{"compound": "single C dopant replacing a host atom 4.6 Å under the Nb(110) surface", "system": "relaxed C position: off-site", "method": "BEEF-vdW on rescaled rev-vdW-DF2 geometries", "remark": "the same calculation in rev-vdW-DF2 missed its lab check on pure metals", "ΔE for host + CH4(g) → host with C in place of one Nb + 2 H2(g) + Nb(s) [eV]": 3.12}
{"compound": "amorphous SiO2 with 4.1 OH per nm²", "system": "band of the O-H stretch of hydrogen-bonded OH bonded to Si (one mode per cell) at the reacting site after the step O-H* + O-SiCl3* → (O)2SiCl2* + HCl (earlier: SiCl4 binds at O-H and loses Cl as HCl), 1.5 nm² cell", "method": "r2SCAN+rVV10", "remark": "not checked against measurements; one small patch, and a learned potential made the glass; the product may have lower forms", "IIR per cell (E ⊥ surface) [km/mol]": 4.5}
{"compound": "copper–mercury neutral-atom pair in isolation", "system": "state: lowest found, energy reference: free atoms", "method": "scalar-relativistic ωB97M-V", "remark": "not checked against measurements", "E_int at R = 0.35 Å [eV]": 8122.1, "E_int at R = 0.4 Å [eV]": 5543.5, "E_int at R = 0.45 Å [eV]": 3914.4, "E_int at R = 0.5 Å [eV]": 2818.7, "E_int at R = 0.6 Å [eV]": 1486.6, "E_int at R = 0.7 Å [eV]": 821.6}
{"compound": "clean (110) facet of W", "system": "reaction Hf(NMe2)4 → C8H23HfN4* + H* (by C-H scission; Hf(NMe2)4 = tetrakis(dimethylamido)hafnium) at a full inhibitor layer of methanethiol (bound by MeSH → CH3S* + ½ H2; 8.1 per nm²), 1.48 nm² supercell", "method": "rev-vdW-DF2//r2SCAN+rVV10", "remark": "not checked against measurements", "ΔE‡ relative to the separated reactants [eV]": 2.88, "ΔE‡ (from the adsorbed state) [eV]": 3.52, "ΔE‡ shift of the TS level by the inhibitor (inhibited − uninhibited, best site on each) [eV]": 5.92}